{"formula": "RhAuSn2", "sg": "P-3m1", "case": "(11-20) surface, 10.4 Å film", "xc": "vdW-DF3-opt2", "calculated band-gap energy [eV]": 0.00}
{"formula": "SnSi2Ge6C", "sg": "Cm", "xc": "BLYP", "calculated band-gap energy [eV]": 0.00}
{"formula": "Ge8Se3STe4", "case": "sheet", "xc": "HSE06", "calculated band-gap energy [eV]": 0.92}
{"formula": "Al1 Cu2", "case": "(001) slab, ~11 Å thick, outermost Al replaced by Ag", "xc": "HISS", "calculated band-gap energy [eV]": 0.00}
{"formula": "Ge1 Nb3 Si2 Zr3", "sg": "P-62m", "xc": "r²SCAN+rVV10", "calculated band-gap energy [eV]": 0.00}
{"formula": "Au1 Cu1 Sn2", "sg": "R-3", "xc": "HSE06", "calculated band-gap energy [eV]": 0.00}
{"formula": "Ba1 Ca1 Zn1(110) slab", "sg": "P4/mmm", "case": "8.2 Å thick", "xc": "LDA", "calculated band-gap energy [eV]": 0.00}
{"formula": "Na2 O3 U1(010) slab", "sg": "C2/m", "case": "5.1 Å thick", "xc": "HSE06", "calculated band-gap energy [eV]": 0.78}